How well do first-principles methods describe Nd3CuGeSe7 (P63)?

### Density
| source | value | notes |
|---|---|---|
| r²SCAN+rVV10 | 6.34 g/cm³ | calculated |
| experiment | 6.403 g/cm³ | hexagonal, calculated from X-ray cell |